Computed values

DFT (r2SCAN) gives GaAlF6 (R-3) (remark: without LO-TO splitting) a highest zone-center phonon frequency of 681 cm-1.
DFT (r2SCAN) gives orthorhombic B5Ba3O14PZn (Pmn21, No. 31) an isochoric specific heat at 298 K of 0.466 J/(g K).
r²SCAN+U and PBEsol+U gives 6H-Ba3NiO9Ru2 an electronic permittivity of 6.45, an ionic permittivity of 12.7, a refractive index of 2.54, a birefringence of 0.321, a reflectance below the gap of 0.189 and an electronic polarisability of 31.3 Å³ per formula unit.
DFT (r2SCAN) predicts that ferroelectric AsCsH2O4 (calculated at 300 K) has a median speed (heat carriers along the best direction) of 1.4 km/s and a median lifetime (heat carriers along the best direction) of 3.5 ps.
DFT (r2SCAN) predicts that monoclinic FSeZn (C2, No. 5) has a vibrational free energy (50 K) of 35 meV/atom, a vibrational free energy (100 K) of 30 meV/atom, a vibrational free energy (200 K) of 10 meV/atom, a vibrational free energy (298 K) of -21 meV/atom, a vibrational free energy (600 K) of -157 meV/atom and a vibrational free energy (1000 K) of -396 meV/atom.
DFT (r2SCAN) predicts that orthorhombic BaBe2O7Si2 (Pmn21, No. 31) has an elastic constant (C11) of 175 GPa, an elastic constant (C12) of 54.3 GPa, an elastic constant (C13) of 33.9 GPa, an elastic constant (C22) of 203 GPa, an elastic constant (C23) of 42.7 GPa and an elastic constant (C33) of 200 GPa.
DFT (r2SCAN) predicts that BeS (P63mc) has an isochoric specific heat at 298 K of 0.876 J/(g K).
r²SCAN+U gives trigonal MnO6PtTe (P-31c, No. 163) a rms displacement at 298 K (O, c) of 0.082 Å and a rms displacement at 298 K (O, perpendicular to c) of 0.074 Å.